Calculated properties

ScC (Pmmn) by DFT-PBEsol => shear modulus 101 GPa, Young modulus 249 GPa
chalcopyrite BeSiAs2 (I-42d) by an optimally tuned hybrid (PBE-based, with a spin-orbit correction) => calculated difference between the minimum direct gap and the fundamental gap with the optimally tuned hybrid functional 0.01 eV
Ti2GeSi3 (C2221), (101) surface by DFT-r2SCAN => work function Φ 4.3 eV
rhombohedral LaBi₂Te₄I (R3m) by optB86b-vdW => magnetization M 0.0 μB per atom
rhombohedral Mg₄VO₅ (R3̄m), temperature: 300 by Boltzmann equation in PET-OMat, on a structure that the potential relaxed and DFT didn't => isotropic average of the lattice thermal conductivity κ_l at 300 K from MLP-based BTE calculations 18.35 W/m·K, κ_ph at 300 K along the most thermally conductive direction, from the BTE using a machine learning potential (MLP) 20.42 W/m·K, min. principal κ_L (300 K, BTE, MLIP) 14.21 W/m·K, κ_ph anisotropy ratio (max/min, 300 K, MLFF + BTE) 1.44, MLIP-BTE average κ_lat at 300 K with no isotope scattering 19.73 W/m·K, mean relative phonon linewidth at 300 K (BTE, machine-learning potential) 0.93 %
Hg3ZnAu8O16 (P-4) by DD-RSH-CAM with spin-orbit coupling => calculated band-gap energy 2.9 eV
TlGe2BO6 (I41/a) by DFT-r2SCAN => E_form -1.9 eV/atom
trigonal Li₃BaYMg₂Sb₄ (P3m1), temperature: 600, bands: hse06, carriers: electrons, doping: 19 by phonons at Γ and the response to a field (r²SCAN) => static permittivity entered in the AMSET transport calculation 19.4, effective polar optical phonon energy ħω_po 22 meV